DD-PBE0 on HSE06 geometries run on β-Si3N4 in No. 176, interstitial Ir atom, charge +2, spin 1/2, about Ci symmetry, nucleus: N with 3 Si at 1.78 to 1.80 Å and 1 Ir at 2.26 Å, 2.26 Å from the atom with the most spin, mean of 2 alike finished: ¹⁴N isotropic hyperfine coupling constant = 1.71 MHz, ¹⁴N anisotropic hyperfine constant b (A∥ = a + 2b) = 0.32 MHz, ¹⁴N nuclear quadrupole coupling constant = 0.81 MHz, local spin population from Voronoi analysis = 0.001 electrons
DD-PBE0 on HSE06 geometries run on h-BN, C-Mg pair (C_{B}–Mg_{B}), at the measured lattice, charge -1, spin 1/2, about C1 symmetry, nucleus: N with 1 C at 1.41 Å and 2 B at 1.43 to 1.46 Å, 1.41 Å from the atom with the most spin (remark: this charge is never the stable one) finished: ¹⁴N isotropic hyperfine coupling constant = -4.09 MHz, ¹⁴N anisotropic hyperfine constant b (A∥ = a + 2b) = 0.66 MHz, ¹⁴N nuclear quadrupole coupling constant = 1.85 MHz, local spin population from Voronoi analysis = 0.017 electrons